a single gas-phase pair of neutral Sr and Au atoms (lowest state found, referenced to the free atoms) was studied in scalar-relativistic ωB97M-V (remark: not checked against measurements), where its two-body interaction energy at 2.4 Å separation equals -1.321 eV.